Computed values

Formula & Case & Theory & Directionally averaged hole effective mass (harmonic mean) [mₑ] \\
\hline
face-centered cubic argon & pressurized to 1.5 GPa & LDA & 2.044 \\